Simulation summary

According to r²SCAN, the (0 1 0) surface of orthorhombic K2ZnGeO4 (Pca2_1, no. 29) has a surface energy of 0.72 J/m2.

According to r²SCAN, the (1 0 0) surface of monoclinic AgBiCl4 (P2/c, no. 13) has a surface energy of 0.10 J/m2.

According to r²SCAN, the (0 1 2) surface of monoclinic Ti3MoB4 (Pm, no. 6) has a surface energy of 3.08 J/m2.

At the r²SCAN level, the (1 0 0) surface of orthorhombic K2Cu2Te5 (Cmcm, no. 63) shows a surface energy of 0.24 J/m2.